Simulation summary

HfTiFeCo (F4̄3m) by r²SCAN → average Hf Bader charge 1.31 e, average Ti Bader charge 1.28 e, average Fe Bader charge -1.29 e, average Co Bader charge -1.30 e
Mg₅Zn₂Al (P6₃/mmc) by r²SCAN → average Mg Bader charge 1.40 e, average Zn Bader charge -2.53 e, average Al Bader charge -1.93 e
C₄H₆K₂MoO₁₁ (P2₁) by r2SCAN+U+rVV10 → average K Bader charge 0.90 e, average Mo Bader charge 2.77 e, average H Bader charge 0.35 e, average C Bader charge 0.99 e, average O Bader charge -0.96 e
Sr₆MgTe₈O₂₂ (P1) by r²SCAN → average Sr Bader charge 1.67 e, average Mg Bader charge 1.73 e, average Te Bader charge 2.12 e, average O Bader charge -1.30 e
Cs₂NaVCl₆ (Fm3̄m) by r2SCAN+U+rVV10 → average Cs Bader charge 0.87 e, average Na Bader charge 0.89 e, average V Bader charge 1.80 e, average Cl Bader charge -0.74 e
Y₂MgCu₂ (P4/mbm) by r²SCAN → average Y Bader charge 1.50 e, average Mg Bader charge 0.89 e, average Cu Bader charge -1.94 e
AgAuIn (P4/nmm) by r²SCAN → average Ag Bader charge -0.12 e, average Au Bader charge -0.54 e, average In Bader charge 0.66 e
LaIrSi2 (Cmcm) by r²SCAN → average La Bader charge 1.56 e, average Ir Bader charge -2.00 e, average Si Bader charge 0.22 e
C₁₆H₃₆Cu₂F₁₂N₆O₄P₂ (P1̄) by r2SCAN+rVV10 → average N Bader charge -1.09 e, average H Bader charge 0.11 e, average Cu Bader charge 1.09 e, average C Bader charge 0.45 e, average P Bader charge 4.00 e, average O Bader charge -1.26 e
Cs₂PdBr₂Cl₂ (Cmmm) by r2SCAN+rVV10 → average Cs Bader charge 0.86 e, average Pd Bader charge 0.54 e, average Br Bader charge -0.52 e, average Cl Bader charge -0.60 e
Pt₂AgIn (Cmmm) by r²SCAN → average Pt Bader charge -0.56 e, average Ag Bader charge 0.20 e, average In Bader charge 0.92 e
Ag2PuBr6 (P21/c) by r2SCAN+rVV10 → average Ag Bader charge 0.54 e, average Pu Bader charge 2.04 e, average Br Bader charge -0.52 e
C13H22B2N2Zn (P-1) by r2SCAN+rVV10 → average N Bader charge -1.36 e, average H Bader charge -0.18 e, average Zn Bader charge 1.17 e, average B Bader charge 1.77 e, average C Bader charge 0.16 e
NaSeO₂Cl (P2₁/m) by r²SCAN → average Na Bader charge 0.89 e, average Se Bader charge 2.04 e, average Cl Bader charge -0.78 e, average O Bader charge -1.07 e
PdCr₃S₆ (R3̄) by r²SCAN → average Pd Bader charge 0.58 e, average Cr Bader charge 1.39 e, average S Bader charge -0.79 e
Hf4CNS2 (P-3m1) by r²SCAN → average Hf Bader charge 1.80 e, average C Bader charge -2.28 e, average N Bader charge -2.03 e, average S Bader charge -1.45 e